Simulation summary

Compound; Symmetry; lab value; Functional; Remark; Spin moment of Ho [μB]
hcp holmium; P6_3/mmc, hexagonal; ordered moment = 9.5 μB (hexagonal, for Ho, neutron diffraction); B3LYP; 4f moments left out; 0.36